Simulation summary

The band of the Si-O stretch of O bonded to Hf and Si (mixed with the Hf-O stretch of O bonded to Hf and Si; one mode per cell) at the reacting site before the step O-HfI3* + H2O → O-HfI2(OH)* + HI (earlier: HfI4 binds at O-H and loses I as HI) on SiO2(101) (α-cristobalite, 4.9 single silanols/nm²) (in-plane cell area of 1.6 nm²) was studied in r²SCAN+rVV10, where its mean length of the stretching bonds equals 1.622 Å, its Cartesian force constant between the bond's two atoms (along the bond) equals 22.3 eV/Å² and its share of the named motion in the band equals 52 %.